Simulation summary

Calculations on the reaction O-H* + Hf(NMe2)4 → O-Hf(NMe2)3* + HNMe2 (Hf(NMe2)4 = tetrakis(dimethylamido)hafnium) at a full inhibitor layer of aniline (bound by aniline + OH* → C6H6N* + H2O; 4.5 per nm²) on amorphous Al2O3 with 7.2 OH/nm² (1.11 nm² surface unit cell) with rev-vdW-DF2//r2SCAN+rVV10 (remark: not checked against measurements; from a constrained structure, not a true saddle; one patch of a glass that a learned potential made; the slab has a lower form) yield a transition-state energy relative to the separated reactants of 9.80 eV and a reaction barrier from the adsorbed state of 10.42 eV.
With DFT (PBEsol), we obtain for Be-doped rock-salt MgO (2 Be replacing Mg in 16 formula units) (Cm (No. 8), single SQS cell at zero stress, a ≤ b ≤ c in the pseudocubic setting) (remark: not checked against measurements; includes local shifts around the defects) an avg. Mg polar shift ∥ a of 0.027 Å, a mean polar off-centring of magnesium along the b axis of 0.027 Å, an average polar displacement of Mg along c of 0.012 Å and an ionic polarization calculated from formal charges of 19.2 μC/cm².